{"formula": "NaKH2", "sg": "R3m", "xc": "DFT (r2SCAN)", "remark": "doubtful", "hole effective mass m_h* harmonically averaged over directions [m0]": 1.328}
{"formula": "F4InMgRb", "sg": "#107", "xc": "DFT (PBEsol)", "hole effective mass m_h* harmonically averaged over directions [m0]": 1.002}
{"formula": "ordered Rb0.5Na0.5MgAs", "sg": "#99", "xc": "DFT-LDA", "hole effective mass m_h* harmonically averaged over directions [m0]": 0.567}
{"formula": "Ag3Bi2FrRb2", "sg": "#166", "xc": "MS0", "hole effective mass m_h* harmonically averaged over directions [m0]": 0.527}
{"formula": "Ca2Al4SeS7", "sg": "Pm", "xc": "DFT (r2SCAN)", "hole effective mass m_h* harmonically averaged over directions [m0]": 0.761, "maximum phonon frequency at Γ (simulation cell) [cm^-1]": 519.0, "energy of mixing ΔE_mix (reference states: CaAl2Se4 and CaAl2S4, both in space group Cccm) [meV/atom]": 4.669}
{"formula": "MgGa2Te3Se", "sg": "P1", "xc": "DFT (r2SCAN)", "hole effective mass m_h* harmonically averaged over directions [m0]": 0.371}
{"formula": "Mg2Rb2SnTe4", "sg": "#12", "xc": "DFT (PBEsol)", "hole effective mass m_h* harmonically averaged over directions [m0]": 0.641, "G_Hill [GPa]": 11.84, "E_VRH [GPa]": 29.83, "Hill-averaged Poisson ratio": 0.260, "polycrystalline longitudinal elastic wave velocity v_l [km s⁻¹]": 2.860}
{"formula": "ordered Mg0.5Zn1.5OS", "sg": "#5", "xc": "DFT (r2SCAN)", "hole effective mass m_h* harmonically averaged over directions [m0]": 0.651, "maximum phonon frequency at Γ (simulation cell) [cm^-1]": 518.5, "energy of mixing ΔE_mix (reference states: Zn2OS and Mg2OS, both in space group I-42d) [meV/atom]": -1.752}
{"formula": "Cd2H6Sr", "sg": "#162", "xc": "SCAN+rVV10", "hole effective mass m_h* harmonically averaged over directions [m0]": 0.470}
{"formula": "ordered CaGeTe1.5Se0.5", "sg": "#6", "xc": "rev-vdW-DF2", "hole effective mass m_h* harmonically averaged over directions [m0]": 0.599, "energy of mixing ΔE_mix (reference states: CaGeTe2 and CaGeSe2, both in space group R-3m) [meV/atom]": 13.86}
{"formula": "AgMgSbO4", "sg": "I-4", "xc": "hybrid DFT (HSE06)", "remark": "doubtful", "hole effective mass m_h* harmonically averaged over directions [m0]": 4.756}
{"formula": "Cl2Cs4I3Tl", "sg": "#1", "xc": "DFT (PBEsol)", "remark": "doubtful", "hole effective mass m_h* harmonically averaged over directions [m0]": 4.781}
{"formula": "BrCl2GaRb", "sg": "#1", "xc": "DFT (r2SCAN)", "remark": "doubtful", "hole effective mass m_h* harmonically averaged over directions [m0]": 2.322}
{"formula": "Sr2TlTaO6", "sg": "Fm-3m", "xc": "DFT (r2SCAN)", "remark": "doubtful", "hole effective mass m_h* harmonically averaged over directions [m0]": 0.599}
{"formula": "K2Na2Cu4TeSe3", "sg": "Cm", "xc": "r²SCAN+D3(BJ)", "hole effective mass m_h* harmonically averaged over directions [m0]": 0.234, "energy of mixing ΔE_mix (reference states: KNaCu2Te2 and KNaCu2Se2, both in space group P-3m1) [meV/atom]": 11.43}
{"formula": "SiTe4Zn2", "sg": "#121", "xc": "LAK", "remark": "doubtful", "hole effective mass m_h* harmonically averaged over directions [m0]": 0.608}